Simulation summary

r²SCAN gives a neutral N interstitial in Ta2PtAl3 (space group R-3m) (24-atom cell) a density of states within about 0.4 eV of the Fermi level of 0.351 states/eV per atom.
BLYP gives Ba2Ir3O9 (space group I23) a density of states within about 0.4 eV of the Fermi level of 0.547 states/eV per atom.
HISS gives a neutral Sn vacancy (VSn) (site 1 of 5) in Sn5Ge11 (space group P1) (periodic cell with 48 atoms) a density of states within about 0.4 eV of the Fermi level of 0.127 states/eV per atom.
BEEF-vdW predicts that a neutral Sb vacancy (VSb) in USbTe (space group P4/nmm) (periodic cell with 24 atoms) has a density of states within about 0.4 eV of the Fermi level of 1.439 states/eV per atom, a spin polarisation near the Fermi level of 88.63 % and a largest spin moment on one atom of 2.677 μB.
LDA predicts that Pt substituting for Co (PtCo) (3-fold site) in Co2AgAl4 (space group R3m) (sublattice concentration 1/8) has a density of states within about 0.4 eV of the Fermi level of 0.640 states/eV per atom, a spin polarisation near the Fermi level of -18.61 %, a net spin moment of the cell of 4.237 μB and a largest spin moment on one atom of 0.810 μB.
r²SCAN gives a neutral Pt-on-Ag antisite in PtAgF6 (space group R-3) (32-atom cell) a density of states within about 0.4 eV of the Fermi level of 0.631 states/eV per atom.
r2SCAN+rVV10 predicts that a neutral Zr vacancy (20-fold site) in ZrFeCo2 (space group C2/m) (36-atom cell) has a density of states within about 0.4 eV of the Fermi level of 0.827 states/eV per atom, a spin polarisation near the Fermi level of -42.15 %, a net spin moment of the cell of 42.44 μB and a largest spin moment on one atom of 2.904 μB.
HSE06 predicts that Ga substituting for Ge (3-fold site) in Ca3Ag2Ge4 (space group C2/m) (1 in 12) has a density of states within about 0.4 eV of the Fermi level of 0.306 states/eV per atom.